Calculated properties

* trigonal Te [P3121], Sb on Te's site: DFT-HSE06 shortest Sb–Te separation, defect charge -1 2.84 Å, off-center distance of the Sb dopant, charge state -1 0.16 Å
* 2H-MoTe2 [P6_3/mmc], Sb_Mo: DD-RSH-CAM shortest Sb–Te separation, defect charge +1 2.80 Å, off-center distance of the Sb dopant, charge state +1 0.82 Å, shortest Sb–Te separation, defect charge 0 2.79 Å, off-center distance of the Sb dopant, charge state 0 0.79 Å, shortest Sb–Te separation, defect charge -1 2.83 Å, off-center distance of the Sb dopant, charge state -1 0.50 Å